Calculated properties

crystal & system & theory & ZPE contribution to the reaction energy, taken to the separated products [eV] \\
\hline
otherwise H-covered Si(001)-2×1 & reaction Cl* + H* → HCl(g) (recombinative desorption) at the two atoms of one dimer (Si-Cl and Si-H), 2.36 nm² cell & r2SCAN+rVV10 & -0.08 \\